Simulation summary

Sc2ZrN3 (scandium zirconium nitride) (Immm), (001) slab, 19.1 Å slab / r2SCAN+D3(BJ) / density of states within about 0.2 eV of the Fermi level: 0.237 states/eV per atom
HfTi3Zn8 (P3m1), neutral Zn vacancy (site 3 of 4), 36-atom cell, from the pure elements / vdW-DF2 (remark: doubtful: it includes the strain energy of another functional's geometry) / formation energy: 0.5 eV
Ba-Y-In compound BaY4In5 (P4/mmm), (110) slab, 10.7 Å slab / WC / work function: 2.8 eV
LaIrAs2 (R-3m), (11-20) surface, 4.1 Å film / optB88-vdW (remark: doubtful: it includes the strain energy of another functional's geometry) / surface energy: 1.1 J/m²
Ba4SbS2 (P2_1/m), Sb_S^{0}, 28 atoms per supercell, pure elements as reference / GGA-PBEsol / formation energy: 2.0 eV
IrAu8 (I4/mmm), (110) surface, 6.1 Å film / BEEF-vdW (remark: doubtful: it includes the strain energy of another functional's geometry) / surface energy: 0.9 J/m²
Ni-Al compound NiAl3 (Pnma), Pd_Ni, substitution level 1/8 / r2SCAN meta-GGA / substitution energy: -0.2 eV
gamma2-Mn5Al8 (R3m), Ru_Al (next to 8 Al and 3 Mn), substitution level 1/16 / r2SCAN+rVV10 / density of states within about 0.4 eV of the Fermi level: 0.449 states/eV per atom / spin polarisation near the Fermi level: -32.99 % / net spin moment of the cell: 30.65 μB / largest spin moment on one atom: 3.474 μB
Ba2PbRuO6 (I4/m), neutral O vacancy (6-fold site), 30-atom cell, from the pure elements / r2SCAN meta-GGA / formation energy: 2.0 eV
MnRuBi2P2 (Pm) / r2SCAN meta-GGA / formation energy: -0.1 eV per atom
Ta-Ir compound TaIr2 (I4_1/amd) / r2SCAN meta-GGA / volume: 15 Å³ per atom
KLiMgO2 (potassium lithium magnesium oxide) (C2/m) / HSE06 hybrid DFT / lattice constant a: 10.82 Å / lattice constant b: 3.352 Å / lattice constant c: 8.276 Å / density: 2.613 g/cm³ / mean distance to the nearest neighbour: 2.129 Å / β of the conventional cell: 119.9 °
Sc3Se2S (Immm), (100) slab, 7.5 Å slab / r2SCAN+SOC / surface energy: 1.0 J/m²
ordered W0.75Mo0.25O2 (Cm), V_W^{0} (site 1 of 3), 36 atoms per supercell / r2SCAN+rVV10 / density of states within about 0.4 eV of the Fermi level: 0.239 states/eV per atom
V-W-Pt compound VWPt6 (P-6m2), H_i^{0}, 24 atoms per supercell / SG4 / density of states within about 0.4 eV of the Fermi level: 0.798 states/eV per atom
Mg-Y-Zn compound Mg8YZn4 (C2/m) / DFT-LDA / density of states within about 0.4 eV of the Fermi level: 0.347 states/eV per atom
ordered In0.4Al0.6P0.6Sb0.4 (R3m), (11-20) slab, 4.2 Å slab / HLE16 / ionization energy: 6.6 eV
LiLa2TaO6 (lithium lanthanum tantalum oxide) (R-3) / r2SCAN meta-GGA (remark: doubtful: it includes the strain energy of another functional's geometry) / formation energy: -3.4 eV per atom
PrNi2 (Fd-3m), neutral Ni vacancy, 24-atom cell, Ni-rich / GGA-PBEsol / formation energy: 1.7 eV
ordered In0.25Ga0.75P0.25Sb0.75 (P1), (010) slab, 4.3 Å slab / HSE06 hybrid DFT / computed band gap: 1.8 eV
NiSi2 (nickel silicide) (Fm-3m), Be_Ni, substitution level 1/8 / r2SCAN+rVV10 / density of states within about 0.4 eV of the Fermi level: 0.270 states/eV per atom
Sc4Ga2CN (P-3m1), neutral N-on-Sc antisite (next to 3 C), 32-atom cell, from the pure elements / r2SCAN meta-GGA / formation energy: 6.1 eV
Y-Sc-Ga compound YScGa (P4/nmm) / DFT-LDA (remark: doubtful: it includes the strain energy of another functional's geometry) / formation energy: -0.5 eV per atom
PdAu2Al6 (C2/m) / r2SCAN meta-GGA / lattice constant a: 7.324 Å / lattice constant b: 12.67 Å / lattice constant c: 4.234 Å